We ran r2SCAN meta-GGA on Ho3ScO6 (holmium scandium oxide) [R-3] (remark: with a line 71% as strong at 282 cm⁻¹) and found that its strongest Raman line between 120 and 400 cm⁻¹ is 351 cm⁻¹.
We ran r2SCAN meta-GGA on Mg4Sb2O9 [P-3c1] (remark: with a line 69% as strong at 230 cm⁻¹) and found that its strongest Raman line between 120 and 400 cm⁻¹ is 279 cm⁻¹.
We ran r2SCAN+rVV10 on Sb4O5Cl2 [P21/c] (remark: with a line 67% as strong at 144 cm⁻¹) and found that its strongest Raman line between 120 and 400 cm⁻¹ is 270 cm⁻¹.